First-principles data

Compound & Symmetry & System & experiment & Theory & Remark & Result \\
\hline
monoclinic Ni2MgO3 & C2/m & - & - & PBEsol+DMFT & - & largest lasting moment of a d shell in the paramagnet 1.889 μB; largest instantaneous moment of a d shell 1.917 μB \\
monoclinic C6Cl2N2S4 & P21/c & at 4 GPa & - & HSE06+D3(BJ) & - & computed smallest direct gap 1.244 eV \\
rhombohedral TaS2 & R-3m & - & - & DFT (LDA) & - & density of states within about 0.2 eV of the Fermi level 0.535 states/eV per atom; mean Fermi velocity 4.984 10⁵ m/s \\
trigonal Hf9Mg2CaC3 & P-3m1 & - & - & DFT-PBEsol & - & computed band gap 0.00 eV \\
triclinic InAuCoSb & P-1 & - & - & DFT-PBEsol & - & volume 19.3 Å³ per atom \\
MoGa & Pm-3m & - & - & MACE-MPA-0 (machine-learned potential) & - & volume 15.3 Å³ per atom \\
tetragonal AlK3F6 & I4/m & - & AlK3F6 (tetragonal, I41/a): formation enthalpy -3326.3 kJ/mol (298 K) & RPA@r²SCAN & - & energy of formation -3.42 eV per atom \\
Zr2TiVS8 & P-3m1 & - & - & PBEsol+DMFT & - & largest lasting moment of a d shell in the paramagnet 0.930 μB; largest instantaneous moment of a d shell 1.900 μB; mass enhancement of the quasiparticles 1.848 \\
cubic SnNb & P213 & - & - & DFT (LDA) & doubtful: it includes the strain energy of another functional's geometry & energy relative to the I4/mmm structure -91.34 meV/atom \\
cubic ZnN & F-43m & - & - & DFT-PBEsol & - & volume 11.5 Å³ per atom \\
rhombohedral Zn3Pb4Te7 & R3m & - & - & PET-OMat-S (machine-learned potential) & - & volume 32.9 Å³ per atom \\
rhombohedral ZnSn3Se4 & R-3m & - & - & DFT-r2SCAN & - & energy of formation -0.41 eV per atom \\
Bi3SbSeTe5 & R3m & +3% biaxial strain in the (0001) plane & - & r²SCAN+D3(BJ) & - & energy relative to the unstrained cell 12.64 meV/atom; mean in-plane stress, positive in tension 1.965 GPa \\
monoclinic NpLi3S4 & C2/c & - & - & PBEsol+SOC & - & largest spin moment on one atom 1.972 μB; largest orbital moment on one atom, in size 1.746 μB; energy relative to the Fmmm order -2.861 meV/atom \\
MgAl2SnO6 & P-3m1 & - & - & GW (G0W0 from HSE06) & - & computed smallest direct gap 3.050 eV; median energy of the optical transitions 13.98 eV \\
BaAgNiAl5 & C2 & - & - & DFT-r2SCAN & - & computed band gap 0.00 eV \\
trigonal WAlInO6 & P-31c & - & - & DFT-PBEsol & - & computed smallest direct gap 2.786 eV \\
trigonal Zn2PbSrO2S2 & P3m1 & - & - & r²SCAN+rVV10 & - & lattice constant a 3.857 Å; lattice constant c 11.85 Å; density 5.675 g/cm³; mean distance to the nearest neighbour 2.148 Å; shortest distance from O to its first shell of neighbours 1.903 Å; longest distance from O to its first shell of neighbours 1.921 Å \\
NiIn2O4 & Fd-3m & spins alternating (001) planes & - & DFT-r2SCAN & - & largest spin moment on one atom 1.644 μB \\
K2InAsI6 & R3 & - & - & rSCAN & doubtful: it includes the strain energy of another functional's geometry & energy of formation -0.97 eV per atom \\
AuNi2In2 & I4mm & - & - & PET-OMat-S (machine-learned potential) & without LO-TO splitting & top optical phonon 197 cm⁻¹ \\
rock-salt YN & Fm-3m & -1.6% (110) biaxial strain & unstrained YN (cubic, Fm-3m): density 5.87 g/cm³ & DFT-HSE06 & - & density 6.036 g/cm³; mean distance to the nearest neighbour 2.400 Å; shortest distance from Y to its first shell of neighbours 2.400 Å; longest distance from Y to its first shell of neighbours 2.429 Å; strain normal to the (110) plane 0.811 % \\
Hf3In & P63/mmc & - & - & MS1 & - & density of states within about 0.2 eV of the Fermi level 0.810 states/eV per atom \\
tetragonal Ga2Co2Ca & I4/mmm & - & - & HISS+SOC & doubtful: it relaxed to a cell whose proportions differ from the given one's by over 8% & density of states within about 0.2 eV of the Fermi level 0.064 states/eV per atom \\